Simulation summary

[PET-OMAD, anharmonic (SCPH), on a structure that the potential relaxed and DFT didn't] ordered Cd0.5Zn0.5CN2 (I212121), temperature: 300: MLIP-based SCPH lowest static phonon frequency of the superlattice at 300 K = 33 1/cm, lowest cell-doubling ω_static (SCPH, 300 K, MLIP) = 33 1/cm, lowest static optical phonon frequency at Γ, if that mode is polar (SCPH, ML potential, 300 K) = 39 1/cm, anharmonicity score σ^A with quantum zero-point fluctuations at 300 K from SCPH using an MLIP = 0.26, vibrational contribution to the free energy at 300 K by SCPH with a machine-learned force field (MLFF) = 66.7 meV atom⁻¹, temperature above which the structure is dynamically stable by SCPH with a machine-learning interatomic potential = 0.0 K
[PET-OMAD, anharmonic (SCPH), on a structure that the potential relaxed and DFT didn't] KSr3Hf2Nb2O12 (P-4m2), temperature: 300: MLIP-based SCPH lowest static phonon frequency of the superlattice at 300 K = -37 1/cm, lowest cell-doubling ω_static (SCPH, 300 K, MLIP) = -36 1/cm, anharmonicity score σ^A with quantum zero-point fluctuations at 300 K from SCPH using an MLIP = 0.27, temperature above which the structure is dynamically stable by SCPH with a machine-learning interatomic potential = 580 K, anharmonicity measure σ^A at 300 K without zero-point motion (SCPH, machine-learned potential) = 0.28